TaAl₃ (tantalum trialuminide) (Pm3̄m)
functional: HSE12
theoretical electronic band gap: 0.0 eV
experiment: TaAl3 (I4/mmm): band gap 0 eV (metallic, no gap)

YNbGe (P4/nmm)
functional: OFR2
theoretical electronic band gap: 0.0 eV

Zr₂S₂SeTe (Cm)
functional: HSE03
theoretical electronic band gap: 0.6 eV

Sr₂Ca₂Bi₂S (I4/mmm), -1.5% [001] uniaxial strain
functional: MN12-SX
theoretical electronic band gap: 1.5 eV

LaYCu₂ (P4/mmm)
functional: r2SCAN
theoretical electronic band gap: 0.0 eV

K₂TiO₃ (potassium metatitanate) (Imm2)
functional: TM
theoretical electronic band gap: 3.4 eV

Sc₂GaN₃ (P3̄m1), -0.5% (0001) biaxial strain
functional: HSE06
theoretical electronic band gap: 1.9 eV

pyrite-type silicon dioxide, under 6 GPa pressure
functional: HSE06
theoretical electronic band gap: 6.9 eV
experiment: SiO2 (amorphous, fused silica) at ambient pressure: band gap 8.9 eV

LaNiAl₃ (I4̄m2), at the lattice parameters of LaNiGa₃
functional: HSE06
theoretical electronic band gap: 0.0 eV

GaBNSb (P3m1), +3.6% biaxial strain in the (0001) plane, other dimensions held
functional: r2SCAN
theoretical electronic band gap: 0.0 eV

WAlO₄ (Cmmm), -4.5% [001] uniaxial strain
functional: HSE06
theoretical electronic band gap: 0.0 eV

CClF₃ (CFC-13) (Cmc2₁)
functional: DD-r²SCANH
theoretical electronic band gap: 12.3 eV

Mg₄O₃F₂ (C2/m)
functional: r2SCAN
theoretical electronic band gap: 5.3 eV

In₂TaNbO₈ (P2), -1.5% (010) biaxial strain
functional: HSE06
theoretical electronic band gap: 5.1 eV

Cd₂HgZnTe₄ (P3m1), [0001], [112̄0] shear strain component = +4.5%
functional: HSE06
theoretical electronic band gap: 1.0 eV

NbCoGa₂ (P4/mmm)
functional: HSE06
theoretical electronic band gap: 0.0 eV

Mg₃ZnTe₄ (P4̄3m), +4.5% (111) biaxial strain
functional: MS1
theoretical electronic band gap: 1.9 eV

FrYTe₂ (P6₃/mmc)
functional: r2SCAN
theoretical electronic band gap: 1.7 eV

Li₂CsCl₃ (Immm)
functional: HSE06
theoretical electronic band gap: 6.7 eV

Mo₂Ru₃Ni (P3m1), [112̄0], [11̄00] shear strain component = +0.75%
functional: HSE06
theoretical electronic band gap: 0.0 eV

Sr2SnI6 (C2/m), +3% biaxial strain in the (001) plane
functional: r²SCAN50
theoretical electronic band gap: 5.0 eV

D022 TaNi₃ (I4/mmm), -3.6% (001) biaxial strain
functional: HISS
theoretical electronic band gap: 0.0 eV

ScZr₂AgCu₂Al₃ (Amm2)
functional: SCAN+rVV10
theoretical electronic band gap: 0.0 eV

Al2InSe2S2 (Cm)
functional: PBEsol
theoretical electronic band gap: 0.0 eV